Simulation summary

At the HSE06 on r²SCAN geometries level, a Zn atom (bonded to 4 O at 1.88 to 2.11 Å) in amorphous InGaZnO4 generated with a cooling rate of 270 K/ps (defect-free, quenched sample 7) (remark: such values missed their lab check; a learned potential made the glass) shows a zinc-67 quadrupolar coupling C_Q of 24.9 MHz.